Calculated properties

| formula | symmetry | functional | volume [Å³/atom] |
|---|---|---|---|
| CrNi14Pt | P4/mmm | r2SCAN | 11.1 |
| Cr5Ir | Cmmm | r2SCAN | 13.4 |
| Ba5Ag2Sn | I4/mcm | r2SCAN | 41.1 |
| Ca2Cu4AgGe3 | P-4m2 | r2SCAN | 17.6 |